Calculated properties

| Crystal | Symmetry | System | experiment | Functional | Remark | Result |
|---|---|---|---|---|---|---|
| Li3PO4 | I-42m | - | Li3PO4 (orthorhombic): formation enthalpy -2092 kJ/mol | RPA@r²SCAN | - | ΔEf -2.59 eV/atom |
| HgMgS2 | P-4m2, #115 | - | - | r2SCAN | - | electron band mass 0.18 mₑ |
| ThLi2Rb2O4 | C2/m, #12 | +0.75% biaxial strain in the (010) plane | - | r²SCAN+D3(BJ)-ATM | - | frequency of the lowest Γ-point optical mode (negative values denote imaginary frequencies) 45.19 cm-1; one-third of the trace of the high-frequency dielectric tensor 3.213; static refractive index n(0) averaged over directions 1.792 |
| TaNaOCl4 | C2, #5 | -0.8% biaxial strain in the (100) plane | - | rVV10 | - | frequency of the lowest Γ-point optical mode (negative values denote imaginary frequencies) 29.43 cm-1 |
| Zr4Si3Ge5 | Cm, #8 | - | - | PBEsol | - | theoretical energy band gap 0.00 eV |
| Mg2PdNi | P4/mmm | - | - | WC | - | DOS within ~0.2 eV of EF 0.389 states/eV per atom |
| Sn2CdAs2 | R-3m, #166 | +3% shear strain between [11-20] and [1-100] | - | LDA | - | DOS within ~0.2 eV of EF 0.276 states/eV per atom; elastic strain energy 2.203 meV/atom; shear stress component 1.002 GPa |
| Eu2FeH6 | Fm-3m | +1% biaxial strain in the (001) plane | - | PBEsol+U | without LO-TO splitting | ω_max(Γ) 1657 cm-1 |